Computed values

Ca3 In2 Mg3 (space group No. 189), (10-10) surface, 6.9 Å film by DFT-r2SCAN → surface energy 0.83 J/m2
Mg5 Ni1 (space group No. 123), (101) surface, 9.0 Å film by r2SCAN+rVV10 → surface energy 1.02 J/m2
Ca2 Sr1 Te3 (space group No. 164), (11-20) surface, 13.6 Å film by PET-OMAD-S (machine-learned potential) → surface energy 0.62 J/m2
Al2 As1 B1 P2 (space group No. 119), (100) surface, 7.3 Å film by PET-OMAD-S+D3(BJ) (machine-learned potential) → surface energy 1.16 J/m2
zirconium dodecaboride (space group No. 225), (001) surface, 11.0 Å film by DFT (LDA) (remark: doubtful: it includes the strain energy of another functional's geometry) → surface energy 4.05 J/m2
Cu3 Ga2 Y1 (space group No. 194), (10-10) surface, 3.5 Å film by PET-OMAD-S (machine-learned potential) → surface energy 1.48 J/m2
tantalum arsenide (space group No. 194), (10-10) surface, 11.6 Å film by SevenNet-l3i5 (machine-learned potential) → surface energy 1.20 J/m2
Ge1 Sc1 Te1 (space group No. 129), (100) surface, 17.2 Å film by r2SCAN+SOC (remark: doubtful: it includes the strain energy of another functional's geometry) → surface energy 0.94 J/m2
Ge2 Ir1 La1 (space group No. 63), (001) surface, 6.6 Å film by PET-OMAD-S (machine-learned potential) → surface energy 1.03 J/m2
Ag1 O2 Pd1 (space group No. 10), (001) surface, 8.4 Å film by MACE-MPA-0+D3(BJ) (machine-learned potential) → surface energy 0.97 J/m2
Ba2Au3 (space group R-3m), (11-20) surface, 11.9 Å film by DFT-HSE06 (remark: doubtful: it includes the strain energy of another functional's geometry) → surface energy 0.53 J/m2
TaGeSb (space group P4/nmm), (100) surface, 11.1 Å film by DFT-PBEsol → surface energy 1.64 J/m2
B1 Li1 Mg1 N2 (space group No. 119), (100) surface, 11.3 Å film by DFT-HSE06 → surface energy 0.72 J/m2
Bi2 La1 Sb2 (space group No. 63), (100) surface, 9.0 Å film by DFT (LDA) (remark: doubtful: it includes the strain energy of another functional's geometry) → surface energy 0.70 J/m2
Pt3Pd2 (space group I4/mmm), (110) surface, 7.8 Å film by N12 (remark: doubtful: it includes the strain energy of another functional's geometry) → surface energy 1.88 J/m2
Hf2ZnC (space group R-3m), (11-20) surface, 9.7 Å film by DFT-r2SCAN → surface energy 2.41 J/m2